formula  space group  case  functional  D(E) averaged from about 0.2 eV below to about 0.2 eV above E$_F$ [states/eV per atom]  E$_{strained}$ − E$_{unstrained}$ [meV atom⁻¹]  mean in-plane stress (negative in compression) [GPa]
Ti$_2$NbSb  No. 40  -2.25% biaxial strain in the (001) plane, other dimensions held  r²SCAN  1.203  19.84  -7.879